First-principles data

Formula  Case  Functional  Remark  Transition-state energy referenced to the reactants at infinite separation [eV]  Activation barrier relative to the adsorbed state [eV]  Inhibitor-induced shift in transition-state energy (inhibited minus uninhibited surface, each at its best site) [eV]  Energy of the adsorbed products relative to the separated reactants [eV]  Energy of the separated products relative to the separated reactants [eV]
amorphous SiO2 film surface with an areal OH density of 4.1/nm²  reaction O-H* + MoOF4 → O-MoOF3* + HF at a full inhibitor layer of acetic acid (bound by AcOH + OH* → C2H3O2* + H2O; 3.4 per nm²), less one molecule per cell,, 1.45 nm² cell  rev-vdW-DF2//r2SCAN+rVV10  not checked against measurements; one patch of a glass that a learned potential made; the slab has a lower form  0.19  1.01  0.62  -0.61  0.05